| compound | space group | system | theory | remark | result |
|---|---|---|---|---|---|
| zinc-blende InP | - | (N_P–Mg_In) defect complex, charge -1, C3v symmetry, local vibrational mode: the 4th highest of 4, 2-fold degenerate, in a phonon gap | DFT-r2SCAN | its lab check passed, but had no case like this | change in harmonic vibrational wavenumber when magnesium-26 replaces magnesium-24 in the defect center -3.8 cm-1 |
| wurtzite AlN | #186 | (Hᵢ–Y_Al) defect complex, charge -1, Cs symmetry, local vibrational mode: the highest of 3, mainly a stretch of Y-H | DFT-r2SCAN | - | deuterium isotopic shift Δν in the harmonic approximation (D substituted for the defect H) -506.2 cm-1; harmonic H/D frequency ratio with the defect's H replaced by D 1.400 |
| HfO2 | Pca21 | C on O's site, charge +2, at a 4-fold site of O, C1 symmetry, local vibrational mode: the highest of 2, mainly a stretch of O-C | DFT-r2SCAN | its lab check passed, but had no case like this | harmonic isotope shift ν(¹³C) − ν(¹²C) for substitution of the defect C atom -19.2 cm-1; Δω_harm (¹⁶O → ¹⁸O at an O site 1.48 Å from the defect C) -14.8 cm-1 |
| wurtzite GaN | - | (Si_Ga–Al_Ga) defect complex, charge +1, Cs symmetry, local vibrational mode: the 8th highest of 9 found about its light atoms, in a phonon gap | DFT-r2SCAN | its lab check passed, but had no case like this; further local modes may be missing | Δω_harm (²⁸Si→³⁰Si at defect Si) -2.1 cm-1 |
| tetragonal SrTiO₃ | #140 | (Hᵢ–V_O) defect complex, charge +1, Cs but nearly C2v symmetry, local vibrational mode: the highest of 3 | DFT-r2SCAN | the perfect host has unstable modes in r2SCAN; the H fills the vacancy; rough, as the stretch pulls hard on its neighbours | deuterium isotopic shift Δν in the harmonic approximation (D substituted for the defect H) -332.1 cm-1; harmonic H/D frequency ratio with the defect's H replaced by D 1.354 |
| wurtzite ZnO | P63mc | Ga on Zn's site next to N on O's site, charge 0, Cs symmetry, local vibrational mode: the 2nd highest of 4 | DFT-r2SCAN | its lab check passed, but had no case like this; may lie within the host's longitudinal optical band | harmonic ¹⁴N → ¹⁵N isotope shift for the defect N atom -15.7 cm-1 |
| HfZrO₄ | #7 | (C_O–Al_Zr) defect complex, polar orthorhombic phase, Hf and Zr in alternate (001) planes, charge +3, at a 3-fold site of O, C1 symmetry, local vibrational mode: the 3rd highest of 3 | DFT-r2SCAN | its lab check passed, but had no case like this; may lie within the host's longitudinal optical band | harmonic isotope shift ν(¹³C) − ν(¹²C) for substitution of the defect C atom -5.5 cm-1 |
| B1 MgO | - | (B_Mg–B_Mg) defect complex, charge +2, Ci symmetry, local vibrational mode: the 2nd highest of 8, shared by the defect's B and B | DFT-r2SCAN | its lab check passed, but had no case like this | isotopic shift of the harmonic frequency on replacing both ¹¹B atoms of the defect with ¹⁰B 43.8 cm-1 |
| 4H-SiC | P63mc | P on Si's site next to a vacancy of Si, 4H polytype, charge -2, C1 but nearly Cs symmetry, local vibrational mode: the 3rd highest of 3 found about its light atoms, mostly of atoms other than the defect's P, in a phonon gap | DFT-r2SCAN | its lab check passed, but had no case like this | ¹²C→¹³C isotope shift of the harmonic frequency for one C atom 1.86 Å from the defect's P -17.5 cm-1 |
| monoclinic ZrO₂ | #14 | (La_Zr–C_O) defect complex, charge +3, at a 3-fold site of O, C1 symmetry, local vibrational mode: the highest of 3 | DFT-r2SCAN | its lab check passed, but had no case like this; the structure may be metastable in r2SCAN | harmonic isotope shift ν(¹³C) − ν(¹²C) for substitution of the defect C atom -29.4 cm-1 |
| c-In₂O₃ | - | (Oᵢ–Ti_In) defect complex, charge -1, C1 symmetry, local vibrational mode: the 4th highest of 4, mostly of atoms other than the defect's O | DFT-r2SCAN | its lab check passed, but had no case like this; may lie within the host's longitudinal optical band | isotopic shift in harmonic frequency when the defect's ¹⁶O is replaced by ¹⁸O -4.2 cm-1; change in harmonic vibrational wavenumber when one ¹⁶O located 2.48 Å from the defect's oxygen is replaced by ¹⁸O -12.2 cm-1 |
| α-quartz GeO₂ | #152 | (Hᵢ–N_O) defect complex, charge 0, C1 symmetry, local vibrational mode: the 3rd highest of 3, a bend or wag of H across its bond to N, in a phonon gap | DFT-r2SCAN | its lab check passed, but had no case like this | harmonic ¹⁴N → ¹⁵N isotope shift for the defect N atom -7.3 cm-1 |
| CuAu-I ordered InGaAs2 | P-4m2 | vacancy of In next to interstitial H, In and Ga in alternate (001) planes (the real alloy is mostly random), charge -2, Cs symmetry, local vibrational mode: the 3rd highest of 3, a bend or wag of H across its bond to As | DFT-r2SCAN | - | deuterium isotopic shift Δν in the harmonic approximation (D substituted for the defect H) -138.5 cm-1; harmonic H/D frequency ratio with the defect's H replaced by D 1.383 |
| cubic BAs | #216 | (Hᵢ–Be_B) defect complex, charge 0, Cs symmetry, local vibrational mode: the 3rd highest of 5 | DFT-r2SCAN | may lie within the host's longitudinal optical band | deuterium isotopic shift Δν in the harmonic approximation (D substituted for the defect H) -5.0 cm-1; harmonic H/D frequency ratio with the defect's H replaced by D 1.007 |
| cubic Y₂O₃ | #206 | Al_Y center, charge +1, C1 but nearly C2 symmetry, local vibrational mode: the only one, mainly a stretch of O-Al | DFT-r2SCAN | its lab check passed, but had no case like this; may lie within the host's longitudinal optical band | Δω_harm (¹⁶O → ¹⁸O at an O site 1.83 Å from the defect Al) -12.3 cm-1 |
| zinc-blende GaP | - | (Hᵢ–S_P) defect complex, charge 0, C3v symmetry, local vibrational mode: the 3rd highest of 3 found about its light atoms, 2-fold degenerate, in a phonon gap | DFT-r2SCAN | its lab check passed, but had no case like this | Δω_harm (³²S → ³⁴S, defect S atom) -6.8 cm-1 |
| hexagonal La₂O₃ | - | (Hᵢ–Zr_La) defect complex, charge +2, C1 symmetry, local vibrational mode: the highest of 3 found about its light atoms, mainly a stretch of O-H | DFT-r2SCAN | the structure may be metastable in r2SCAN; further local modes may be missing; rough, as the stretch pulls hard on its neighbours | deuterium isotopic shift Δν in the harmonic approximation (D substituted for the defect H) -857.8 cm-1; harmonic H/D frequency ratio with the defect's H replaced by D 1.370; Δω_harm (¹⁶O → ¹⁸O at an O site 0.99 Å from the defect H) -11.3 cm-1 |
| CaF2 | Fm-3m | interstitial H, charge +1, D2h symmetry, local vibrational mode: the highest of 3, an asymmetric F-H-F stretch | DFT-r2SCAN | rough, as the stretch pulls hard on its neighbours | deuterium isotopic shift Δν in the harmonic approximation (D substituted for the defect H) -467.1 cm-1; harmonic H/D frequency ratio with the defect's H replaced by D 1.384 |
| ZnTe | F-43m | Al on Zn's site next to interstitial H, charge 0, C3v symmetry, local vibrational mode: the 2nd highest of 3, a bend or wag of H across its bond to Al, 2-fold degenerate | DFT-r2SCAN | - | deuterium isotopic shift Δν in the harmonic approximation (D substituted for the defect H) -207.2 cm-1; harmonic H/D frequency ratio with the defect's H replaced by D 1.406 |
| zinc-blende ZnS | #216 | S_Zn center, charge +1, Cs but nearly C2v symmetry, local vibrational mode: the 2nd highest of 3, an asymmetric S-S-S stretch | DFT-r2SCAN | may lie within the host's longitudinal optical band | Δω_harm (³²S → ³⁴S, defect S atom) -2.9 cm-1 |
| cubic GaAs | - | (O_As–Mg_Ga) defect complex, charge -2, Cs symmetry, local vibrational mode: the 2nd highest of 3, shared by the defect's O and Mg | DFT-r2SCAN | - | isotopic shift in harmonic frequency when the defect's ¹⁶O is replaced by ¹⁸O -20.9 cm-1; change in harmonic vibrational wavenumber when magnesium-26 replaces magnesium-24 in the defect center -3.9 cm-1 |
| 2H-WSe₂ | #194 | (P_Se–N_Se) defect complex, 2H polytype, at the measured lattice, charge 0, C1 symmetry, local vibrational mode: the 2nd highest of 7 | DFT-r2SCAN | - | harmonic ¹⁴N → ¹⁵N isotope shift for the defect N atom -19.0 cm-1 |
| zinc-blende SiGe | #216 | (V_Si–C_Si) defect complex, an ordered alloy, charge -1, Cs symmetry, local vibrational mode: the 2nd highest of 3 | DFT-r2SCAN | the ground state's spin is unsure; a nearby empty level may soften the modes too much; the cell may be too small | harmonic isotope shift ν(¹³C) − ν(¹²C) for substitution of the defect C atom -18.9 cm-1 |
| diamond-cubic Ge | Fd-3m | N on Ge's site next to interstitial O, at the measured lattice, charge 0, C1 symmetry, local vibrational mode: the 3rd highest of 4 | DFT-r2SCAN | the cell may be too small | harmonic ¹⁴N → ¹⁵N isotope shift for the defect N atom -16.2 cm-1 |
| zinc-blende AlAs | #216 | (Hᵢ–C_As) defect complex, charge 0, C3v symmetry, local vibrational mode: the highest of 9, mainly a stretch of C-H | DFT-r2SCAN | - | deuterium isotopic shift Δν in the harmonic approximation (D substituted for the defect H) -721.4 cm-1; harmonic H/D frequency ratio with the defect's H replaced by D 1.366; harmonic isotope shift ν(¹³C) − ν(¹²C) for substitution of the defect C atom -7.2 cm-1 |
| wurtzite BeO | #186 | (Hᵢ–Hᵢ) defect complex, charge 0, C3v symmetry, local vibrational mode: the highest of 3, mainly a stretch of H-H | DFT-r2SCAN | - | deuterium isotope shift of the vibrational frequency in the harmonic approximation (both defect H atoms replaced by D) -1418.1 cm-1; harmonic frequency ratio r = ω(H,H)/ω(D,D) for the doubly deuterated defect 1.413 |